TPSS run on Au7InO4 (C2/m), +3% biaxial strain in the (100) plane (remark: doubtful) finished: electron effective mass = 0.38 mₑ
r²SCAN run on MoAl6O12 (R-3), +1.12% shear strain between [11-20] and [1-100] (remark: doubtful) finished: electron effective mass = 6.66 mₑ
GLLB-SC run on NbY3O7 (Cmmm), at 20 GPa (remark: doubtful) finished: electron effective mass = 1.07 mₑ
r²SCAN run on TiAlPbLaO6 (F-43m) finished: electron effective mass = 1.51 mₑ
GGA-PBE run on ordered CsZnCl1.5Br1.5 (P-6m2), +2.4% biaxial strain in the (10-10) plane, other dimensions held finished: electron effective mass = 0.38 mₑ
GGA-PBEsol run on cubic CsSnBr3 (Pm-3m), +0.8% biaxial strain in the (001) plane finished: electron effective mass = 0.08 mₑ
GGA-PBEsol run on GeC3O8 (C2), +3% biaxial strain in the (001) plane finished: electron effective mass = 0.88 mₑ
PW91 run on Pt3InAgO8 (R3m) finished: electron effective mass = 0.52 mₑ
GGA-PBEsol run on MnCdSeTe (R3m), +2% uniaxial strain along [0001] (remark: not the ground state; doubtful: the gap is so narrow that the bands may be inverted) finished: electron effective mass = 0.72 mₑ
GGA-PBEsol run on ordered PbMgS1.75Se0.25 (Cm) finished: electron effective mass = 0.62 mₑ
revPBE run on aluminum nitride, -1.6% uniaxial strain along [0001] finished: electron effective mass = 0.29 mₑ
GGA-PBEsol run on O3-type sodium cobalt oxide, +1% uniaxial strain along [1-100] (remark: doubtful) finished: electron effective mass = 1.08 mₑ